Simulation summary

Formula; Symmetry; Case; Theory; Remark; Result
gas-phase dissociative electron attachment e⁻ + AlMe(NiPr2) → Al(NiPr2) + CH3⁻; -; -; r2SCAN-D4//ωB97X-D3(BJ); not checked against measurements; Eth (thermochemical, 0 K) 1.87 eV
amorphous InGaZnO4; -; "O atom (bonded to 2 In and 2 Zn; 3.84 Å from the defect) at an O vacancy (charge +2; the missing O was bonded to 1 In, 1 Ga and 2 Zn; nearest metals Zn at 2.2 Å, Zn at 2.4 Å, In at 2.4 Å, Ga at 3.0 Å and In at 3.6 Å)"; r2SCAN; "such values missed their lab check; a learned potential made the glass; includes a lasting rearrangement of the glass"; "¹⁷O quadrupolar coupling constant C_Q 2.20 MHz; quadrupolar asymmetry parameter ηQ 0.43"
hydroxylated (101) face of α-cristobalite (SiO2) bearing 4.9 Q³ silanols per nm²; -; "etch step (*CH2)2(*O)SiF + HF(g) → (*CH2)2SiF2 + *OH (HF breaking the Si-O back bond; CH2 in place of two of the site's O neighbours), 1.63 nm² supercell"; HSE06-D3(BJ)//r2SCAN+rVV10 with a ωB97M-V cluster correction; not checked against measurements; "adsorption energy E_ads before reaction (negative = exothermic) -0.63 eV; energy change on forming the product from the separated reactants -0.11 eV"
BF3 adsorbed on the Mo(110) surface; -; -; detailed balance with unit sticking on optB88-vdW//rev-vdW-DF2; the same calculation in rev-vdW-DF2 missed its lab check on binding energies; "log10 of the desorption rate constant in s⁻¹ at 200 °C 9.5; log10 of the desorption rate constant in s⁻¹ at 300 °C 10.7; log10 of the desorption rate constant in s⁻¹ at 400 °C 11.4"
H-covered Ru(0001) (θ = 1 ML, fcc sites); -; "F atom (in HF, which has no bond to the surface; bonded to H) of reacted atomic F (turned into HF (with H from the slab, with no bond to the surface)), coverage 0.99 × 10¹⁴ cm⁻²"; r2SCAN ΔSCF on r2SCAN+rVV10 geometries; "not checked against measurements; other products may be lower"; initial-state component of the F 1s binding energy shift with respect to F bound to H in gaseous HF, vacuum-referenced by adding the adsorbate-free surface's work function -0.79 eV
gaseous LaMe2(OH)⁺; -; doublet, cation of: hydroxodimethyllanthanum; ωB97X-D3(BJ); -; "Hirshfeld atomic charge of La 1.22 e; min. Hirshfeld charge per Me ligand -0.22 e; most positive methyl ligand charge (Hirshfeld) 0.24 e; Hirshfeld charge of the hydroxo ligand -0.24 e; spin population (Hirshfeld) of the lanthanum atom 0.14; minimum Hirshfeld spin population of an individual coordinated methyl group 0.00"
surface reaction CH2C(CH2)NC_ads → CH2CCH2_ads + CN_ads at the Ni/Si-terminated (111) surface of NiSi; -; -; rev-vdW-DF2; -; "breaking N-C bond distance at the TS 1.99 Å; imaginary frequency of the transition state (magnitude, rigid slab) 294 cm^-1; net charge on the adsorbate at the saddle point (Bader partitioning) -1.90 e; E_ZPE(TS) − E_ZPE(IS) -0.08 eV"
O⁻ + ReOF⁺ ion-pair channel of gas-phase ReO2F under electron impact; -; -; B2GP-PLYP-D3(BJ)//ωB97X-D3(BJ); not checked against measurements; Eth (thermochemical, 0 K) 14.99 eV
amorphous In-Ga-Zn oxide (In:Ga:Zn = 1:1:2); -; "O atom (neighbours Ga at 1.89 Å (which has 3 O), Zn at 1.98 Å (4 O), Zn at 2.07 Å (4 O), In at 2.27 Å (6 O); 2.43 Å from the defect) at an O vacancy (charge 0; the missing O was bonded to 2 Ga and 1 Zn; nearest metals Ga at 1.4 Å, Ga at 1.4 Å, Zn at 2.1 Å, In at 3.1 Å and Zn at 3.2 Å), 1 eV broadening, energy scale calibrated to ZnO's measured peak"; LAK with a full core hole on r2SCAN geometries; "such values missed their lab check; a learned potential made the glass"; "oxygen K-edge photoabsorption onset (defined by σ reaching 0.25 Mb) 532.07 eV; absorption-weighted mean photon energy ⟨E⟩ at the O K edge from 528 to 548 eV 538.53 eV; E_peak (O K-edge XAS, peak 1 of 2) 533.5 eV; O K-edge photoabsorption peak location (no. 2 of 2) 544.7 eV"
antipolar Pbca polymorph of Hf0.5Zr0.5O2 co-substituted with yttrium (12.5% of metal sites) and cerium (6.25% of metal sites) and compensated by oxygen vacancies (3.12% of oxygen sites); -; unstressed, disorder represented by a single Hf13Zr13Y4Ce2O62 quasirandom cell; r2SCAN+rVV10; -; "effective coordination number of Ce 6.4; average bond length lav of Ce 2.274 Å; effective coordination number of O 3.4; average bond length lav of O 2.155 Å"
clean Si(001)-2×1; -; "reaction AsH3(g) → AsH2* + H* (dissociative adsorption; AsH2 goes to the Si atom and H to the P atom) at the two atoms of one dimer (bare Si and bare P), 2.36 nm² cell"; RPBE//r2SCAN+rVV10; "not checked against measurements; the adsorbed state is at another site"; E_ads before reaction (negative = bound) -0.38 eV
rutile TiO2 with 1 Ga for Ti and 1 interstitial Li in 8 formula units; -; lowest arrangement found, stress-free, space group P-1, the ideal rutile cell's axes a ≤ b, single domain at 0 K and fixed strain; r2SCAN+rVV10 with PBEsol's Born charges and ε∞; "this method missed its lab check; a very soft mode makes the permittivity uncertain along one axis; functionals disagree over twofold along one direction; undoped rutile TiO2 comes out much too soft"; "orientationally averaged static dielectric constant 162; static dielectric constant ε0 in the a direction 173; zero-frequency dielectric constant for E ∥ b 196; c-axis static dielectric constant 117"
the gas-phase dissociative electron attachment e⁻ + AlMe2(CH2SiMe3) → AlMe2 + CH2SiMe3⁻; -; -; r2SCAN-D4//ωB97X-D3(BJ); not checked against measurements; Eth (thermochemical, 0 K) 2.65 eV
an isolated pair of neutral Te and W atoms; -; lowest electronic state found, relative to the separate atoms; scalar-relativistic LDA; not checked against measurements; "pair interaction energy at an interatomic distance of 0.4 Å 8336.2 eV; pair interaction energy at an interatomic distance of 0.45 Å 5757.7 eV; pair interaction energy at an interatomic distance of 0.5 Å 4109.0 eV; pair interaction energy at an interatomic distance of 0.6 Å 2244.5 eV; pair interaction energy at an interatomic distance of 0.7 Å 1281.1 eV; pair interaction energy at an interatomic distance of 0.8 Å 754.4 eV"
clean Rh(111) surface; -; etch step HCl(g) → Cl (on 3 Rh) + H (on 3 Rh) (HCl breaking its H-Cl bond), surface unit cell of 0.99 nm²; r2SCAN+rVV10; "not checked against measurements; no saddle was found; r2SCAN+rVV10's magnetism here may be an artefact"; energy barrier from the start of the reaction path 0.00 eV
BN; F-43m; C on N's site; DD-RSH-CAM; "a charge may not be stable; a lower state may be missing; this method missed its lab check on levels"; "ZPL energy for electron capture by the 0 charge state 5.05 eV; relaxation energy for electron capture in charge state 0 0.77 eV; average phonon energy for electron capture in charge state 0 138 meV; Huang–Rhys factor (lower bound) for electron capture in the 0 charge state 5.6; classical energy barrier to non-radiative electron capture by the defect in charge state 0 5.95 eV; emission maximum assuming radiative electron capture by a center of charge 0 4.28 eV"